Simulation summary

- Pb4SnSeTe4 (space group R3m), (11-20) surface, 4.5 Å film: PBEsol electron affinity (EA) 3.67 eV
- Ba3GaN3 (space group P63/m, #176), (0001) surface, 8.5 Å thick film: vdW-DF-C09 electron affinity (EA) 1.77 eV
- lithium metaantimonate (space group R-3, #148), (11-20) surface, 10.4 Å thick film: HSE06 electron affinity (EA) 4.61 eV
- Ag2As2Ce (space group P-3m1, #164), (11-20) surface, 8.7 Å thick film: PBE electron affinity (EA) 4.07 eV